Computed values

Formula  Space group  System  Theory  Work function [eV]
tetragonal TaVSi (tantalum vanadium silicide)  No. 129  (100) slab, 8.8 Å thick  MS0  4.28
hexagonal Ca2RhZn3 intermetallic  No. 194  (10-10) slab, 13.8 Å thick  HSE06  2.61
tetragonal HfTiNbPd intermetallic  No. 99  (110) slab, 6.9 Å thick  r2SCAN+D3(BJ)-ATM  4.17
tetragonal BaPtSi3 (barium platinum silicide)  No. 107  (100) slab, 11.0 Å thick  GAM  3.39
tetragonal BaZnAl3 intermetallic  No. 119  (100) slab, 11.2 Å thick  HSE06  3.47
ScZr2N3 (scandium zirconium nitride)  -  (10-10)-oriented film, around 11 Å thick, {211} surface in the parent cubic setting  BEEF-vdW  4.18
tetragonal Nb5W3 intermetallic  No. 123  (110) slab, 4.5 Å thick  rev-vdW-DF2  4.61
tetragonal Hf2RuGe2 (hafnium ruthenium germanide)  No. 127  (100) slab, 6.4 Å thick  MS-PBEl  4.11